Calculated properties

| Crystal | Space group | Theory | Remark | Mixing enthalpy with respect to I-42d AgGaS2 and I-42d AgGaTe2 [meV/atom] |
|---|---|---|---|---|
| Ag2Ga2TeS3 | C2 | AM05 | doubtful: it includes the strain energy of another functional's geometry | 26.90 |